{"formula": "amorphous indium-gallium oxide (3:1 In:Ga)", "case": "O atom (bonded to 1 In and 2 Ga at 1.87 to 2.09 Å), undefected host, quenched structure no. 6", "xc": "DFT-r2SCAN", "remark": "such values missed their lab check; a learned potential made the glass", "quadrupole coupling C_Q of ¹⁷O [MHz]": 5.56, "field-gradient asymmetry η": 0.29}
{"formula": "Co", "sg": "P63/mmc", "case": "6-atom cobalt nanoislands of triangular shape supported on the (0001)-oriented surface, no reconstruction, monatomic height, on regular lattice sites, (6×6) surface cell, bounded by A-type (square microfacet) and B-type (triangular microfacet) steps, respectively", "xc": "r2SCAN+rVV10 on rescaled PBEsol geometries", "remark": "not checked against measurements; a single point with large forces left, so relaxing it would change the energy; includes the corners and the periodic images", "energy of the A-step island minus the B-step island's [meV]": 193, "energy of the A-step island minus the B-step island's (per atomic spacing of perimeter) [meV]": 18.5}
{"formula": "pristine GaSb(110)", "case": "etch step *Ga + *SbH2 + HBr(g) → *Ga-Br + SbH3(g) (HBr turning SbH2 into SbH3; once the site has reacted with 2 HBr), lateral cell size: 1.58 nm²", "xc": "r2SCAN+rVV10", "remark": "not checked against measurements; a higher saddle may lie on the way; the barrier may be largely the molecule's release from another site; the saddle covers only a later part of the step", "activation barrier (from the adsorbed state) [eV]": 0.64, "transition-state energy (relative to the separated reactants) [eV]": 0.11}
{"formula": "bare TiN(111), ending in Ti", "case": "recoil ejection of N from the surface, T = 0 K, cell area A = 0.93 nm², E_recoil = 9.892 eV, outward and ⊥ surface, N bound to 6 substrate Ti atoms, height −1.14 Å relative to the topmost atom, single trajectory", "xc": "r2SCAN molecular dynamics", "force pulling the N back (at 38.97 fs) [eV/Å]": 2.26, "force pulling the N back (at 47.83 fs) [eV/Å]": 1.38, "force pulling the N back (at 61.23 fs) [eV/Å]": 0.69, "force pulling the N back (at 77.44 fs) [eV/Å]": 0.31}